DFT results

Calculations on Rb2ZrClI3Br2 (Cm) (+1% uniaxial strain along [001]) with DFT (r2SCAN) yield an energy relative to the unstrained structure of 0.202 meV per atom and an axial stress under uniaxial loading (tensile positive) of 0.161 GPa.